{"compound": "Ta₂W₄Nb", "space_group": "#166", "method": "PET-MAD-S 1.6 (machine-learned potential)", "c44 [GPa]": 76.96, "Poisson's ratio (Hill)": 0.311, "longitudinal acoustic velocity (polycrystalline average) [km s⁻¹]": 4.187, "transverse acoustic velocity v_T in polycrystalline form [km s⁻¹]": 2.194, "elastic Debye temperature θ_D [K]": 285.5}
{"compound": "AgCu₂Cl₄", "space_group": "#82", "method": "PET-OMat-S (machine-learned potential)", "c44 [GPa]": 8.95, "Poisson's ratio (Hill)": 0.319, "longitudinal acoustic velocity (polycrystalline average) [km s⁻¹]": 2.359, "transverse acoustic velocity v_T in polycrystalline form [km s⁻¹]": 1.216, "elastic Debye temperature θ_D [K]": 139.1}
{"compound": "MgLaSn", "space_group": "#129", "method": "MACE-MPA-0 (machine-learned potential)", "c44 [GPa]": 14.38, "Poisson's ratio (Hill)": 0.315, "longitudinal acoustic velocity (polycrystalline average) [km s⁻¹]": 3.821, "transverse acoustic velocity v_T in polycrystalline form [km s⁻¹]": 1.987, "elastic Debye temperature θ_D [K]": 217.0}
{"compound": "Ta₃TiV₂N₆", "space_group": "#174", "method": "PET-OMAD-S (machine-learned potential)", "c44 [GPa]": 175.9, "Poisson's ratio (Hill)": 0.254, "longitudinal acoustic velocity (polycrystalline average) [km s⁻¹]": 6.868, "transverse acoustic velocity v_T in polycrystalline form [km s⁻¹]": 3.947, "elastic Debye temperature θ_D [K]": 599.8}